At the LDA level, ClF₅ (space group Cmc2₁, #36) shows a CBM effective mass of 5.94 m_0.

At the HSE06 level, Zn₃SeTe₂ (space group C222, #21) (+1.5% biaxial strain in the (001) plane) shows a CBM effective mass of 0.09 m_0.

According to r2SCAN+D3(BJ), ZnN₂O₆ (space group Pa3̄, #205) (-2.4% uniaxial strain along [110]) (remark: doubtful) has a CBM effective mass of 8.36 m_0.

At the r2SCAN level, BiO₂ (space group C2/c, #15) (+3% biaxial strain in the (100) plane) shows a CBM effective mass of 0.89 m_0.

According to r2SCAN, ordered Sr₂Zn₀.₅Cd₀.₅Si₂OS₆ (space group P4̄, #81) (+3% uniaxial strain along [100]) has a CBM effective mass of 0.39 m_0.

At the rVV10 level, C₆I₆ (space group P2₁/c, #14) (-2.25% biaxial strain in the (001) plane, other dimensions held) shows a CBM effective mass of 0.57 m_0.

According to rVV10, AgSbS16F6 (space group C2/c) (at 1 GPa) (remark: doubtful: two programs disagree under rVV10) has a CBM effective mass of 2.97 m_0.

At the r2SCAN level, ordered ZnS₀.₂₅Se₀.₇₅ (space group Amm2, #38) (-1% uniaxial strain along [010]) shows a CBM effective mass of 0.15 m_0.